DFT-LDA predicts that Zr8Sn3Ge (space group I4mm) (remark: doubtful: it includes the strain energy of another functional's geometry) has a ΔEf of -0.55 eV atom⁻¹.
HSE06 hybrid DFT predicts that the palladium nickel silicide PdNiSi₂ (space group No. 123) (remark: doubtful: it includes the strain energy of another functional's geometry) has a ΔEf of -0.31 eV atom⁻¹.